Calculated properties

Q: What does r2SCAN give for RhCo<sub>3</sub>Si<sub>8</sub> (#221)?
A: The redness minus yellowness (a* − b*) is 7.0.

Task: estimate the r2SCAN+rVV10 result for Ga<sub>2</sub>NiLi (#225).
Answer: redness minus yellowness (a* − b*) 10